melt-quenched amorphous InGaZnO₄ (quench rate 3 K/ps), Ga atom (neighbours O at 1.82, 1.82, 1.84 and 1.87 Å; nearest metal Zn at 2.99 Å), melt-quench model no. 5, without defects by r2SCAN ΔSCF (remark: not checked against measurements; a learned potential made the glass) -> Ga 2p core-level shift (CLS) from the mean Ga binding energy in the pristine film -0.54 eV